Simulation summary

Compound	Symmetry	Case	Functional	Remark	Electron work function [eV]
TiNiCu₂	-	film, in (001) orientation,, about 10 Å thick ({001} on the underlying tetragonal axes)	SOGGA	-	4.74
Rh2Co	-	(0001) film, about 13 Å thick ({111} on the underlying cubic axes), with Ir for the outermost Rh	r²SCAN	-	5.57
ScZr₂Au₆(100)	C2/m, monoclinic	8.6 Å film	r²SCAN	-	3.77
Y₂TeS(11-20)	P6₃/mmc, hexagonal	10.0 Å film	vdW-DF2	-	3.46
Ba₂SrZn₂Ga₂(11-20)	R-3m, rhombohedral	11.2 Å film	optB88-vdW	-	2.92
Ta₂NbWC₄(110)	P4mm, tetragonal	6.6 Å film	r²SCAN+SOC	-	3.65
Nb2FeGa3	P63/mmc	(10-10) surface, 13.1 Å film	r²SCAN	doubtful	4.16
Ca₂LaGa₆(10-10)	P6/mmm, hexagonal	19.1 Å film	WC	-	3.81
Nb2W2Mo	Fmm2	(110) surface, 5.2 Å film	AM05	-	3.61
Sr₂PtI(100)	P2₁/m, monoclinic	12.3 Å film	r²SCAN	-	2.15
NiPt	-	film, in (001) orientation,, about 8 Å thick, with Fe for the outermost Ni	GGA-PBEsol	-	5.29
MgNiIn(010)	Pnma, orthorhombic	4.3 Å film	r²SCAN	-	3.78
Ta₃Mo(100)	Pmma, orthorhombic	9.2 Å film	GGA-PBEsol	-	4.78
ζ-V₄C₃(11-20)	-	5.8 Å film	LDA	-	3.97
VTeSe₄	C2/m, monoclinic	isolated sheet, 2 layers	rVV10	-	5.52
Mg₃Y₃Zn₂Al(10-10)	P-62m, hexagonal	19.7 Å film	LDA	-	3.34
HgTl(110)	Pm-3m, cubic	10.6 Å film	HSE	doubtful	3.72
CaRu₂GeAs(100)	I4mm, tetragonal	6.3 Å film	vdW-DF3-opt2	-	4.44
TaPt5	-	(110) film, about 14 Å thick ({311} on the underlying cubic axes), with Pd for the outermost Pt	vdW-DF-C09	-	4.87
Ni₂AgAl₃(11-20)	P3m1, trigonal	6.9 Å film	HSE	-	4.21
Hf₂RuZn(110)	P4/mmm, tetragonal	11.4 Å film	r²SCAN	-	4.30
VSn2	-	(0001) film, about 7 Å thick, with Pb for the outermost Sn	r²SCAN	-	3.95
TiVGe	P4/nmm	(001) surface, 14.0 Å film	MVS	-	3.20
CoPtSi₂(001)	P2₁, monoclinic	4.7 Å film	GGA-PBEsol	-	4.99
Sr₂Cu₃Al₆(10-10)	P-62m, hexagonal	6.7 Å film	GGA-PBEsol	-	3.33
Zr₃Fe₂Ir(110)	P4/mmm, tetragonal	4.5 Å film	GGA-PBEsol	-	3.77
MgHfZrPd	P4mm	(110) surface, 13.8 Å film	HSE	-	3.87
MnHgTe2	R-3m	(11-20) surface, 7.6 Å film	BEEF-vdW	-	4.63
TiWP₂(10-10)	P-3m1, trigonal	11.0 Å film	GGA-PBEsol	-	4.67
Ag4Cu3	I4mm	(100) surface, 7.1 Å film	LDA	-	4.45
Y₃NiIn₅	-	film, in (10-10) orientation,, about 13 Å thick (on the ordered crystal's own axes), with Cd for the outermost In	LDA	-	3.14
Au₂SbTe(11-20)	R-3m, rhombohedral	4.0 Å film	LDA	-	4.66